Calculated properties

Crystal & Symmetry & Functional & Valence-band spin splitting [meV] & VB spin-splitting coefficient α [eV Å] & Conduction band spin-splitting energy [meV] & CB spin-splitting coefficient α [eV Å] \\
\hline
lead yttrium indium chloride PbYInCl6 & P-31c & r2SCAN with spin–orbit coupling & 0.00 & 0.00 & 0.00 & 0.00 \\
copper gallium tin sulfide CuGaSnS4 & I-4 & r2SCAN with spin–orbit coupling & 0.00 & 0.07 & 0.00 & 0.07 \\